Simulation summary

compound, case, functional, remark, initial-state ΔBE(In 1s) vs. the In mean in the defect-free film [eV], "In 1s binding energy shift in the initial-state approximation, relative to the same atom without the defect [eV]"
non-crystalline InGaZnO4, "In atom (bonded to 5 O; to 6 O without the defect; 2.47 Å from the defect) at an O vacancy (charge 0; the missing O was bonded to 3 In and 1 Zn; nearest metals Zn at 1.6 Å, In at 2.0 Å, In at 2.3 Å, In at 2.5 Å and Zn at 3.0 Å)", r2SCAN, not checked against measurements; a learned potential made the glass; with the core hole its sign may differ, 0.21, 0.18